First-principles data

Ca2TiO4 [Pmc21]
functional: r2SCAN meta-GGA
volume: 12 Å³/atom

Y5Ge3 [P63/mcm]
functional: DFT (PBEsol)
volume: 24 Å³/atom